First-principles data

## CdBe2Se3 [No. 43], at 600 K
r2SCAN results
median free path (heat carriers): 80 nm
median speed (heat carriers): 2.3 km/s
median lifetime (heat carriers): 29 ps

## Cd2SnGeP4 [No. 82], at 600 K
r2SCAN results
median free path (heat carriers): 130 nm
median speed (heat carriers): 2.4 km/s
median lifetime (heat carriers): 48 ps

## KMnP [P4/nmm], at 600 K
r2SCAN results
median free path (heat carriers): 22 nm
median speed (heat carriers): 2.8 km/s
median lifetime (heat carriers): 7.3 ps

## MnFe(PO4)2 [No. 31], at 600 K
r2SCAN+U results
median free path (heat carriers): 11 nm
median speed (heat carriers): 3.5 km/s
median lifetime (heat carriers): 3.1 ps

## Y3ScO6 [No. 206], at 600 K
r2SCAN results
median free path (heat carriers): 31 nm
median speed (heat carriers): 3.5 km/s
median lifetime (heat carriers): 8.2 ps

## chalcopyrite MgGeSb2, at 600 K
r2SCAN+rVV10 results
median free path (heat carriers): 73 nm
median speed (heat carriers): 1.9 km/s
median lifetime (heat carriers): 36 ps

## MnP-type NiSi [No. 62], at 600 K
r2SCAN results
median free path (heat carriers): 15 nm
median speed (heat carriers): 3.8 km/s
median lifetime (heat carriers): 3.3 ps

## Ba7Cl2F12 [P-6], at 300 K
r2SCAN results
median free path (heat carriers): 12 nm
median speed (heat carriers): 2.0 km/s
median lifetime (heat carriers): 5.6 ps